compound & functional & remark & result \\
\hline
TiSe/SiGe (100) interface & r2SCAN with HSE06 band edges & this method failed its lab check & electron barrier 0.88 eV; hole barrier 0.16 eV \\
Rh (100) grown on Cu$_{2}$ZnGeTe$_{4}$ (001) & r2SCAN+rVV10 & - & shortest distance across 2.43 Å; interface dipole -0.02 eV \\
TiRe/Ge (100) interface & r2SCAN with HSE06 band edges & this method failed its lab check & electron barrier 0.50 eV; hole barrier 0.15 eV \\
Ta$_{2}$B (101) grown on ScVO$_{4}$ (101) & r2SCAN+rVV10 & - & shortest distance across 2.00 Å; interface dipole 0.03 eV \\
interface between largely disordered CaW and a-Al$_{2}$O$_{3}$, with 7 interfacial O atoms per nm² & r²SCAN & a learned potential made the glass & work function of the parted electrode 2.785 eV \\
Ni (100) grown on PrOCl (001) & r2SCAN+rVV10 & this method failed a lab check: work of separation & work of separation 0.89 J/m² \\
HoN (100) grown on ZrSe$_{2}$ (0001) & r2SCAN+rVV10 & - & work of separation 0.81 J/m²; shortest distance across 3.01 Å; interface dipole -1.93 eV \\
Ru/InAlP$_{2}$ (110) interface & r2SCAN with HSE06 band edges & this method failed a lab check: a barrier's change between two contacts on one III–V crystal; this method failed a lab check: a barrier's change between two nitrides or other such compounds on Si or Ge & electron barrier 0.92 eV; hole barrier 1.31 eV \\
PtGeSe (010) deposited on LaOF (001) & r2SCAN+rVV10 with HSE06 band edges & - & valence offset (film less substrate) 2.19 eV; conduction offset (film less substrate) -3.30 eV \\
amorphous Er0.5Si0.5O1.07N0.46 on GaN & dielectric-dependent PBE0 & a learned potential made the glass; 4f levels left out & calculated insulator gap 5.495 eV \\
interface between crystalline MgMo and a-Al$_{2}$O$_{3}$ & r²SCAN & a learned potential made the glass; this method failed its lab check & effective work function 3.527 eV \\
Ra (100) grown on CaZnF$_{4}$ (001) & r2SCAN+rVV10 & this method failed a lab check: work of separation & work of separation 0.65 J/m² \\